Simulation summary

Calculations on Zn diffusing interstitially in zincblende gallium monoarsenide (neutral) with DFT-HSE06 yield a migration barrier for 3D percolation of 1.34 eV.

Calculations on H diffusing interstitially in bixbyite yttrium(III) oxide (+1 charge state) with CCSD(T) embedded in RPA+ (remark: this method missed its lab check) yield a migration energy Em for 3D transport of 1.02 eV.

With DFT-HSE06, we obtain for O diffusing interstitially in 4H-carborundum (-2 charge state) an energy barrier for migration within the (0 0 1) plane of 3.10 eV.

Calculations on Hf migration by the interstitial mechanism in Al2O3 (corundum, charge +2) with DFT-HSE06 (remark: this method missed its lab check) yield a migration energy along the [0 0 1] direction of 2.85 eV.